Simulation summary

With hybrid DFT (HSE06), we obtain for Ru3Al [Fm-3m] a calculated band gap of 0.00 eV.